First-principles data

When an amorphous mixed oxide of indium, gallium and zinc in the atomic proportions 5:1:6 (no defects introduced) is calculated with r2SCAN ΔSCF (remark: such values missed their lab check; a learned potential made the glass), the change in the mean binding-energy difference O 1s less Ga 2p (relative to crystalline β-Ga2O3, mean over 4 quenched samples) is -0.43 eV, the change in the mean binding-energy difference O 1s less Ga 2p (relative to crystalline β-Ga2O3, lowest of 4 quenched samples) is -0.52 eV, the change in the mean binding-energy difference O 1s less Ga 2p (relative to crystalline β-Ga2O3, highest of 4 quenched samples) is -0.27 eV, the sample-to-sample variation (1σ) of the shift in the average O 1s minus Ga 2p binding-energy separation for 4 quenched samples is 0.11 eV, the change in the mean binding-energy difference O 1s less In 3d (relative to crystalline In2O3, mean over 4 quenched samples) is -0.03 eV and the change in the mean binding-energy difference O 1s less In 3d (relative to crystalline In2O3, lowest of 4 quenched samples) is -0.05 eV. We ran HSE06 ΔSCF on r2SCAN geometries on an amorphous mixed oxide of indium, gallium and zinc in the atomic proportions 2:1:2 (no defects introduced) (remark: such values missed their lab check; a learned potential made the glass) and found that its change in the mean binding-energy difference O 1s less Ga 2p (relative to crystalline β-Ga2O3, mean over 4 quenched samples) is -0.34 eV, its change in the mean binding-energy difference O 1s less Ga 2p (relative to crystalline β-Ga2O3, lowest of 4 quenched samples) is -0.43 eV, its change in the mean binding-energy difference O 1s less Ga 2p (relative to crystalline β-Ga2O3, highest of 4 quenched samples) is -0.27 eV, its sample-to-sample variation (1σ) of the shift in the average O 1s minus Ga 2p binding-energy separation for 4 quenched samples is 0.07 eV, its change in the mean binding-energy difference O 1s less In 3d (relative to crystalline In2O3, mean over 4 quenched samples) is 0.01 eV and its change in the mean binding-energy difference O 1s less In 3d (relative to crystalline In2O3, lowest of 4 quenched samples) is -0.05 eV. We ran LAK ΔSCF on r2SCAN geometries on a-Ga2O3 (defect-free, melt-quenched sample 4) (remark: such values missed their lab check; a learned potential made the glass) and found that its change in the site-averaged binding-energy spacing ΔEB(O 1s − Ga 2p) on going from crystalline β-Ga2O3 to the sample is -0.14 eV. When low-density a-InGaZnO4 (ρ = 5.53 g/cm³) (no defects introduced) is calculated with LAK ΔSCF on r2SCAN geometries (remark: such values missed their lab check; a learned potential made the glass), the change in the mean binding-energy difference O 1s less Ga 2p (relative to crystalline β-Ga2O3, mean over 8 quenched samples) is -0.24 eV, the change in the mean binding-energy difference O 1s less Ga 2p (relative to crystalline β-Ga2O3, lowest of 8 quenched samples) is -0.34 eV, the change in the mean binding-energy difference O 1s less Ga 2p (relative to crystalline β-Ga2O3, highest of 8 quenched samples) is -0.14 eV, the sample-to-sample variation (1σ) of the shift in the average O 1s minus Ga 2p binding-energy separation for 8 quenched samples is 0.07 eV, the change in the mean binding-energy difference O 1s less In 3d (relative to crystalline In2O3, mean over 8 quenched samples) is 0.18 eV and the change in the mean binding-energy difference O 1s less In 3d (relative to crystalline In2O3, lowest of 8 quenched samples) is 0.02 eV. When a-InGaO (In:Ga = 1:1) (no defects introduced) is calculated with LAK ΔSCF on r2SCAN geometries (remark: such values missed their lab check; a learned potential made the glass), the change in the mean binding-energy difference O 1s less Ga 2p (relative to crystalline β-Ga2O3, mean over 4 quenched samples) is -0.28 eV, the change in the mean binding-energy difference O 1s less Ga 2p (relative to crystalline β-Ga2O3, lowest of 4 quenched samples) is -0.35 eV, the change in the mean binding-energy difference O 1s less Ga 2p (relative to crystalline β-Ga2O3, highest of 4 quenched samples) is -0.17 eV, the sample-to-sample variation (1σ) of the shift in the average O 1s minus Ga 2p binding-energy separation for 4 quenched samples is 0.09 eV, the change in the mean binding-energy difference O 1s less In 3d (relative to crystalline In2O3, mean over 4 quenched samples) is 0.06 eV and the change in the mean binding-energy difference O 1s less In 3d (relative to crystalline In2O3, lowest of 4 quenched samples) is 0.01 eV. When an amorphous mixed oxide of indium, gallium and zinc in the atomic proportions 3:1:1 (no defects introduced) is calculated with HSE06 ΔSCF on r2SCAN geometries (remark: such values missed their lab check; a learned potential made the glass), the change in the mean binding-energy difference O 1s less Ga 2p (relative to crystalline β-Ga2O3, mean over 4 quenched samples) is -0.41 eV, the change in the mean binding-energy difference O 1s less Ga 2p (relative to crystalline β-Ga2O3, lowest of 4 quenched samples) is -0.46 eV, the change in the mean binding-energy difference O 1s less Ga 2p (relative to crystalline β-Ga2O3, highest of 4 quenched samples) is -0.34 eV, the sample-to-sample variation (1σ) of the shift in the average O 1s minus Ga 2p binding-energy separation for 4 quenched samples is 0.05 eV, the change in the mean binding-energy difference O 1s less In 3d (relative to crystalline In2O3, mean over 4 quenched samples) is -0.03 eV and the change in the mean binding-energy difference O 1s less In 3d (relative to crystalline In2O3, lowest of 4 quenched samples) is -0.11 eV. When a-GaZnO (Ga:Zn = 5:1) (defect-free, melt-quenched sample 1) is calculated with LAK ΔSCF on r2SCAN geometries (remark: such values missed their lab check; a learned potential made the glass), the change in the site-averaged binding-energy spacing ΔEB(O 1s − Ga 2p) on going from crystalline β-Ga2O3 to the sample is -0.11 eV and the mean O 1s − Zn 2p core-level binding energy difference minus that of crystalline ZnO is 0.02 eV.